{"formula": "(2×1) oxygen-covered W(110) surface (½ ML in threefold sites)", "case": "reaction Ru(EtCp)2 → C14H17Ru* + H* (by C-H scission, on the surface's metal atoms; Ru(EtCp)2 = bis(ethylcyclopentadienyl)ruthenium) at a full inhibitor layer of (dimethylamino)trimethylsilane (bound by SiMe3(NMe2) → SiC3H9* + C2H6N*; 1.2 per nm²), less one molecule per cell,, lateral cell area: 1.70 nm²", "xc": "optB88-vdW//r2SCAN+rVV10", "remark": "not checked against measurements", "transition-state energy relative to the separated reactants [eV]": -0.42, "activation barrier relative to the adsorbed state [eV]": 0.91, "change in transition-state energy due to the inhibitor (inhibited − uninhibited, most favorable site on each) [eV]": -0.01, "reaction energy to the adsorbed products, relative to the separated reactants [eV]": -1.02}
{"formula": "bare amorphous HfO2", "case": "reaction [C2H6N]* + Ru(tmm)(CO)3 → [C2H6N]Ru(tmm)(CO)2* + CO (Ru(tmm)(CO)3 = tricarbonyl(trimethylenemethane)ruthenium) at a full inhibitor layer of (dimethylamino)trimethylsilane (bound by SiMe3(NMe2) → SiC3H9* + C2H6N*; 0.8 per nm²), 1.19 nm² cell", "xc": "ωB97M-V//r2SCAN+rVV10", "remark": "not checked against measurements; an unconfirmed saddle; one patch of a glass that a learned potential made", "transition-state energy relative to the separated reactants [eV]": 1.09, "activation barrier relative to the adsorbed state [eV]": 2.13}